formula	symmetry	case	functional	remark	result
alpha-aluminum oxide	R-3c, #167	W substituting for Al (W_Al), uncharged, 3 unpaired e⁻	r2SCAN	-	nearest-neighbor W–O distance (3 O atoms) 2.04 angstrom; k_stretch(W–O) for the 3 nearest O atoms 14.4 eV/Å²; distance from W to each of its 4th through 6th closest O neighbors 2.09 angstrom; radial spring constant between tungsten and the 4th to 6th closest oxygen atoms 10.8 eV/Å²
bare amorphous InGaZnO4	-	etch step HBr(g) → Br (on 2 Zn) + H (on 1 O) (HBr splitting its H-Br bond, starting over Ga and O), 1.16 nm² cell	r2SCAN+rVV10	one patch of a glass that a learned potential made	ZPE correction to the reaction energy (separated reactants → product) 0.17 eV
La,Gd-codoped polar orthorhombic (Pca2_1) ZrO2 with La on 3.12% and Gd on 3.12% of the cation sites and compensating vacancies on 1.56% of the O sites	-	no applied stress, one SQS realization with cell contents Zr30LaGdO63	LDA	not checked against measurements	Hill average of the bulk modulus, KH 210 GPa; modulus of rigidity (Hill average) 100 GPa
the asymmetric 52.2° grain boundary (5 -11 3)/(-5 -9 7) (Σ31) in CsCl-type RuAl	-	-	PBEsol + Landauer transport	the same calculation in r2SCAN missed its lab check on pure metals' clean boundaries; a lower structure may exist; without spin, though a magnetic state lies lower	ASR (area-specific resistance) 1.59 fΩ m²; average electron reflection coefficient, incident from the (5 -11 3) grain 68.0 %; average electron reflection coefficient, incident from the (-5 -9 7) grain 68.8 %; ballistic Landauer conductance per unit area 0.4312 ×10¹⁵ S/m²
TaNi3	Pmmn	r2SCAN structure, axes a < c < b	PBEsol	-	average Fermi velocity 3.39 ×10⁵ m/s
non-crystalline In-Zn oxide of metal composition In:Zn = 5:1	-	O atom (of a hydroxyl; neighbours Zn at 2.01 Å (which has 4 O), In at 2.12 Å (5 O); H at 0.971 Å; 0.97 Å from the defect) at interstitial H (charge -1; as a hydroxyl; nearest metals Zn at 2.4 Å, Zn at 2.5 Å, In at 2.7 Å, In at 2.7 Å and In at 3.5 Å)	HSE06 ΔSCF on r2SCAN geometries	a learned potential made the glass; it may ionize in a larger cell; metals trap two of the electrons, and in HSE06 such forms are almost never as stable as charge +1; includes a lasting rearrangement of the glass; without the cell's charged background, about 0.2 eV higher per unit of positive charge	EB(O 1s) − ⟨EB(O 1s, defect-free film)⟩ 1.37 eV
reaction MgCl(OH)(g) + e⁻ → MgCl⁺(g) + OH(g) + 2e⁻	-	-	B2GP-PLYP-D3(BJ)//ωB97X-D3(BJ)	not checked against measurements	0 K thermochemical threshold energy 12.34 eV
F on O's site in amorphous In-Ga oxide (In:Ga = 1:2)	-	at an O site originally bonded to Ga at 1.82 Å, In at 2.10 Å, In at 2.21 Å	HISS	a learned potential made the glass; not checked against measurements; one site in one model; includes a lasting rearrangement of the glass	(+1/-1) defect level below the bottom of the conduction band -0.23 eV
single oxygen vacancy near the interface between (100)-oriented orthorhombic Hf0.5Zr0.5O2 and the amorphous Al2O3 beneath it	-	0.0 Å into the amorphous Al2O3 from interface 1, total charge 0, reaction: among the atoms of the O vacancy + H2, a step that breaks Al-H and Al-H and forms Zr-H and Hf-H	RPBE	one path at one site in one model; the products have a lower arrangement; not checked against measurements	ΔEFS vs. neutral site + H2(g) -0.45 eV
fluorinated monoclinic ZrO2(-111), with 18.0 F per nm²	-	etch step *ZrF4 + HF(g) → *ZrF4-F + H (on 1 O) (HF splitting its H-F bond), at a site with one Zr that starts bonded to O at 1.97, O at 1.99, O at 2.24, F at 2.02, F at 2.07, F at 2.16 and F at 2.36 Å, 1.33 nm² cell	transition-state theory on HSE06-D3(BJ)//r2SCAN+rVV10	not checked against measurements; the surface is metastable, as it has a lower form	log10(r/s⁻¹) for barrier crossing per vacant site from the gas at 1 Torr and 250 °C -3.3; log10(r/s⁻¹) for barrier crossing per vacant site from the gas at 1 Torr and 600 °C -1.1; log₁₀[k(25 °C)/s⁻¹] for reaction from the adsorbed complex -7.5; log₁₀[k(250 °C)/s⁻¹] for reaction from the adsorbed complex 1.2; log₁₀[k(600 °C)/s⁻¹] for reaction from the adsorbed complex 5.8
non-crystalline In-Ga oxide of metal composition In:Ga = 1:5	-	O atom (bonded to 2 Ga; to 3 Ga without the defect; 1.85 Å from the defect) at an O vacancy (charge +2; the missing O was bonded to 3 Ga; nearest metals Ga at 2.1 Å, Ga at 2.6 Å, Ga at 2.7 Å, Ga at 3.1 Å and Ga at 3.4 Å)	r2SCAN	such values missed their lab check; a learned potential made the glass; includes a lasting rearrangement of the glass	nuclear quadrupole coupling constant C_Q of ¹⁷O -6.92 MHz; electric-field-gradient (EFG) asymmetry η 0.55
isolated slab with 6 metal-atom layers built from bulk ferroelectric Pca21 HfO2 in the (001) orientation	-	[001] polar axis, two-sided HF adsorption, 1 per side per 26 Å² cell, sides defined by the as-cut polarization	r2SCAN+rVV10	not checked against measurements; the film left that phase as it relaxed, and what it became depends on the search	average M–F_2c bond length on the negative polar face 2.17 angstrom; average partial charge (Bader) of F with cation coordination number 2 at the negative polar surface -0.77 e; average M–O_2c bond length on the negative polar face 1.96 angstrom; average partial charge (Bader) of O with cation coordination number 2 at the negative polar surface -1.24 e; average M–O_3c bond length on the negative polar face 2.08 angstrom; average partial charge (Bader) of O with cation coordination number 3 at the negative polar surface -1.30 e
Ge(111)-Cl surface	-	reaction SiH2Cl2(g) + Cl* → H* + SiHCl3(g) (exchange with a surface group; the two bonds swap partners) at a surface Ge atom, in-plane supercell area 1.25 nm²	HSE06-D3(BJ)//r2SCAN+rVV10	not checked against measurements	Ea (relative to the adsorbed state) 1.91 eV; transition state energy with respect to the isolated reactants 1.61 eV; energy barrier of the reverse surface reaction, from adsorbed products 2.29 eV; effective energy barrier including the desorption step (largest climb from any state to any later state) 1.91 eV
SiO2 on Si(001) under 1.5% biaxial tension	-	Si atom (bonded to 1 H at 1.46 Å, 1 O at 1.64 Å and 2 Si at 2.35 to 2.36 Å; 0.7 Å into the Si from the interface) in a stack	PBEsol ΔSCF on HSE06 geometries	atoms' shifts narrowly missed their lab check; one small model of the interface; the frozen core made Si's shifts 12% too large in test molecules	Si 2p core-level shift with respect to the mean binding energy in the silicon interior 0.80 eV; initial-state contribution to the Si 2p core-level shift relative to the mean line inside the Si 0.20 eV; final-state (relaxation) component of the Si 2p chemical shift referenced to the mean peak position inside the silicon 0.60 eV
amorphous indium gallium zinc oxide with an atomic ratio of In:Ga:Zn = 1:1:2	-	In atom (neighbours O at 2.02, 2.08, 2.11, 2.14 and 2.57 Å; nearest metal Zn at 3.06 Å; 5.0 Å from the defect) at an O vacancy (charge +1; the missing O was bonded to 2 In and 1 Ga; nearest metals In at 2.1 Å, Ga at 2.5 Å, In at 2.6 Å, Zn at 3.1 Å and In at 4.0 Å)	HSE06 on r2SCAN geometries	a learned potential made the glass; this form is never the stable one in HSE06	s-channel spin population in the atom's projector augmented-wave sphere 0.002 electrons; p-projected spin density integrated over the atomic PAW sphere 0.001 electrons; nd↑ − nd↓ in the atom's PAW sphere 0.000 electrons
Si(001)-(2×1), bare except at the reaction site	-	reaction AsH* → As* + H* (decomposition of an adsorbed fragment; the group's H moves to a surface Si atom that is three or more bonds from its site) bridging neighbouring atoms of two dimers in one row (Si and Si), in-plane supercell area 2.36 nm²	r2SCAN+rVV10	not checked against measurements; the path was followed in a higher electronic state; the reference surface relaxed to a lower form	reaction energy (ΔE_rxn) -0.81 eV
wet-chemical oxidation of the Ge-Ge bond in a GeHF2-GeH3 cluster representing germanium by aqueous PAA (peracetic acid)	-	3 extra explicit H2O, [etchant] = 1 M, multistep oxidation pathway	PBE0-D3(BJ)/SMD//B3LYP-D4	this method missed its lab check; in ωB97M-V/SMD it lies below a neighboring minimum, so is no barrier from that side	ΔG‡(TS1) vs. separated reactants (Ge–O formation + H transfer, 25 °C) 29.2 kJ mol⁻¹
the gas-phase dissociative ionization e⁻ + SnMe2(iPr) → SnMe2⁺ + iPr + 2 e⁻	-	-	r2SCAN-D4//ωB97X-D3(BJ)	not checked against measurements	0 K thermochemical threshold energy 8.80 eV
the Σ3 (11-1)/(-1-15)[1-10] asymmetric tilt grain boundary in rock-salt TiN	-	-	PBEsol	not checked against measurements; a lower structure may exist	W_sep (work of separation) 2.72 J m⁻²
amorphous SiO2 network	-	one Ne atom, bottleneck geometry for a single cell: centre to nearest atom of the empty glass 2.05 Å, ring composition 7 Si and 7 O, shortest guest–glass separation Ne···O 2.49 Å	rev-vdW-DF2 on r2SCAN+rVV10 geometries	not checked against measurements; a learned potential made the glass	permeation energy barrier ΔE_perm (top of the easiest pathway through the glass, with the free gas as zero) 0.40 eV; migration energy Em (deepest site to the peak of the lowest-barrier path across the glass) 0.50 eV
single gas-phase pair of neutral Zr and Ba atoms	-	lowest electronic state located, positive if the negative end points away from Ba	scalar-relativistic r2SCAN	-	dipole moment at a separation of 0.8 Å 1.66 D; dipole moment at a separation of 0.9 Å 3.20 D; dipole moment at a separation of 1 Å 3.69 D; dipole moment at a separation of 1.1 Å 3.04 D; dipole moment at a separation of 1.2 Å 1.90 D; dipole moment at a separation of 1.3 Å 0.76 D
La,Ce-codoped polar orthorhombic (Pca2_1) ZrO2 with La on 6.25% and Ce on 3.12% of the cation sites and compensating vacancies on 1.56% of the O sites	-	no applied stress, one SQS realization with cell contents Zr29La2CeO63	HSE06	not checked against measurements	a-axis lattice parameter 5.303 angstrom; b-axis lattice constant 5.097 angstrom; cell length c 5.148 angstrom
the gas-phase reaction HfCp2Cl2 + B(OH)(OSiH3)2 → Hf(OB(OSiH3)2)CpCl2 + CpH	-	second reactant: a molecular model of boron's hydroxyl; surface modeled: silica	PW6B95-D3(BJ)//ωB97X-D3(BJ)	not checked against measurements; part of the path wasn't followed, so the barrier may be higher	Δ‡H at 298 K (singlet PES, referenced to separated reactants) 76.5 kJ mol⁻¹
O interstitial in 2:1:2 (In:Ga:Zn) amorphous In-Ga-Zn oxide	-	at a site where it rests at charge 0 as a peroxide ion, with O bonded to Zn at 1.99 Å, Zn at 2.05 Å, and O bonded to Ga at 2.10 Å, In at 2.24 Å, Zn at 2.25 Å	DD-PBE0	a learned potential made the glass; not checked against measurements, and a related check on crystals missed; a single hole may be bound too weakly; one site in one model	effective Hubbard correlation energy U of the defect -1.12 eV